{"formula": "TaCoSi", "sg": "Pnma", "xc": "WC", "average DOS within approximately ±0.4 eV of the Fermi level [states/eV per atom]": 0.462}